Simulation summary

C8H8Cl2CuNO2 (space group P-1, #2) by HSE06 -> calculated energy gap 2.88 eV
Ba4PbS5 (space group I4, #79) by r2SCAN shifted to the HSE06 gap + spin-orbit coupling -> E_onset (direct absorption, α = 1/μm) 3.12 eV, calculated offset of the absorption onset above the band gap 0.10 eV, E_onset (direct absorption, α = 10/μm) 3.12 eV, direct-transition absorption coefficient α(589 nm) 0.00 per μm, ideal PCE at 0.5 μm absorber thickness (direct transitions only) 3.2 %
Cs2U3OsO12 (space group R-3m, #166) by r²SCAN -> ΔHf -2.77 eV atom⁻¹
C4H8N6O2 (space group P21/c, #14) by r2SCAN+rVV10 -> energy offset between the first and second valence bands 0.00 eV
MgBeS2 (space group I-42d, #122) by r²SCAN -> electron eff. mass (ab plane) 0.39 m₀, me* along c 0.49 m₀
Sc4Ru7Ge6 (space group Im-3m, #229) by r²SCAN -> reflectance trough wavelength 430 nm, reflectance at the dip 49 %
BaSbI (space group Cmcm, #63) by r2SCAN+rVV10 -> reflectance trough wavelength 500 nm, reflectance at the dip 11 %
Sc2Ni2Zn3 (space group C2/m, #12) by r²SCAN -> ΔHf -0.39 eV atom⁻¹
HfZrMnRh (space group P4mm, #99) by r²SCAN -> elastic constant C11 315 GPa, elastic constant C12 110 GPa, elastic constant C13 107 GPa, elastic constant C33 325 GPa, elastic constant C44 63.1 GPa, elastic constant C66 64.9 GPa
CuNiIrS4 (space group Imma, #74) by r²SCAN -> ΔHf -0.48 eV atom⁻¹
NaMgBO3 (space group C2/c) by r²SCAN -> elastic constant C44 3.3 GPa, elastic constant C55 41.2 GPa, elastic constant C66 102 GPa, elastic constant C15 -30.8 GPa, elastic constant C25 -4.4 GPa, elastic constant C35 -31.6 GPa
Sr3ZnIn (space group Cmcm, #63) by r²SCAN -> imaginary dielectric function ε2 (interband only) at 3 eV 4.1, imaginary dielectric function ε2 (interband only) at 5 eV 3.6